paramontroseite VO2, +1% [001] uniaxial strain / DFT-r2SCAN / maximum distance from O to its first-shell neighbors 2.088 Å / avg. transverse strain εT -0.315 %
Nb2MoReSe8 (space group P3m1, trigonal), -3% isotropic strain within the (0001) plane / GFN1-xTB (tight binding) (remark: doubtful: it relaxed to a cell whose proportions differ from the given one's by over 8%) / V/N 18 Å3/atom
Al5P2As3 (space group I-4m2) / DFT-PBEsol / directionally averaged hole effective mass (harmonic mean) 0.297 m_0 / VRH shear modulus G 41.84 GPa / Young's modulus (Voigt–Reuss–Hill average) 106.5 GPa / elastic stiffness coefficient c11 142.6 GPa / elastic stiffness coefficient c12 32.88 GPa
RbCdBiBr6 (space group P312, trigonal), constrained to the CsCdBiBr6 lattice / DFT (LDA) / calculated direct gap Eg,dir 3.445 eV